First-principles data

At the rev-vdW-DF2 level, SiH4 adsorbed on Co/Si-terminated CoSi(100) precovered with 0.6 iPr-dad per nm² (1.56 nm² cell, iPr-dad: 1,4-diisopropyl-1,4-diazabutadiene) (remark: an adsorbed state may be short-lived) shows a q_ads (Bader) of -0.09 e, a ΔΦ_ads of 0.19 eV and a highest harmonic vibrational frequency of the adsorbate of 2086 1/cm. At the rev-vdW-DF2 level, SiCl3 adsorbed on Ni-terminated δ-Ni2Si(100) (axes b < a < c) precovered with 7.6 O per nm² (slab cell with a surface area of 1.05 nm²) (remark: the surface itself rearranges; the layer rearranges into a higher form than its reference, and a lower one may exist; the layer has a lower arrangement that the search missed; may include a further rebuilding of the surface) shows a q_ads (Bader) of 0.01 e, a ΔΦ_ads of 0.02 eV and a highest harmonic vibrational frequency of the adsorbate of 535 1/cm. According to rev-vdW-DF2, (CH3)2NNH2 adsorbed on a (111) iridium surface already carrying 3.1 acetylacetonate groups per square nanometer (1.61 nm² cell, acac: acetylacetonate) (remark: the layer has a lower arrangement that the search missed; the search may have missed a lower arrangement of the layer) has a q_ads (Bader) of 0.01 e, a ΔΦ_ads of -0.08 eV and a highest harmonic vibrational frequency of the adsorbate of 3361 1/cm. At the rev-vdW-DF2 level, Ru(dmpd)2 adsorbed on Ru(0001) precovered with 0.6 dmpd per nm² (1.59 nm² cell, dmpd: 2,4-dimethylpentadienyl) shows a q_ads (Bader) of -0.26 e, a ΔΦ_ads of -0.80 eV and a highest harmonic vibrational frequency of the adsorbate of 3095 1/cm. At the rev-vdW-DF2 level, CH3 adsorbed on Al/Ir-terminated IrAl(110) precovered with 9.8 Al per nm² (1.02 nm² cell) (remark: the search may have missed a lower arrangement of the layer) shows a q_ads (Bader) of -0.73 e, a ΔΦ_ads of 0.05 eV and a highest harmonic vibrational frequency of the adsorbate of 3012 1/cm. According to rev-vdW-DF2, CH3O on PF3-precovered Mo(110) (3.6 PF3/nm²) (slab cell with a surface area of 1.12 nm²) has a q_ads (Bader) of -0.54 e, a ΔΦ_ads of -0.13 eV and a highest harmonic vibrational frequency of the adsorbate of 3059 1/cm. According to rev-vdW-DF2, Si2Cl6 on CoSi2(111) with Si termination and an Cl precoverage of 8.1 per nm² (slab cell with a surface area of 1.12 nm²) (remark: the surface itself rearranges) has a q_ads (Bader) of 0.01 e, a ΔΦ_ads of -0.01 eV and a highest harmonic vibrational frequency of the adsorbate of 595 1/cm. At the r²SCAN+rVV10 level, SiMe3(NMe2) adsorbed on bare anatase TiO2(001) (not dissociated, surface concentration 0.78E14 cm-2) (remark: the clean slab may have lower forms; the real surface's reconstruction is left out) shows an adsorbate net charge from Bader analysis of 0.16 e and a VL shift upon adsorption of -1.04 eV. According to rev-vdW-DF2, CH3 adsorbed on Rh(111) precovered with 1.9 (EtCp) per nm² (1.57 nm² cell) has a q_ads (Bader) of -0.20 e, a ΔΦ_ads of 0.03 eV and a highest harmonic vibrational frequency of the adsorbate of 3012 1/cm. At the rev-vdW-DF2 level, atomic Cl adsorbed on Ni/Si-terminated NiSi(111) precovered with 1.9 Me-amd per nm² (1.54 nm² cell, Me-amd: N,N'-dimethylacetamidinate) (remark: the layer rearranges into a higher form than its reference, and a lower one may exist; the search may have missed a lower arrangement of the layer) shows a q_ads (Bader) of -0.77 e, a ΔΦ_ads of -0.32 eV and a highest harmonic vibrational frequency of the adsorbate of 277 1/cm. At the rev-vdW-DF2 level, Ta(CH2)(CH3) adsorbed on (10-11)-oriented ε-TaN terminated by nitrogen atoms (remark: some starts fell apart, so it may be short-lived) shows a q_ads (Bader) of 0.01 e, a work function shift on adsorption at 1 adsorbate per 1.12 nm² of -0.65 eV and a highest harmonic vibrational frequency of the adsorbate of 2945 1/cm. According to rev-vdW-DF2, Al(C2H5)3 adsorbed on Al/Ni-terminated NiAl(110) precovered with 2.4 acac per nm² (1.64 nm² cell, acac: acetylacetonate) has a q_ads (Bader) of -0.02 e, a ΔΦ_ads of 0.87 eV and a highest harmonic vibrational frequency of the adsorbate of 2978 1/cm.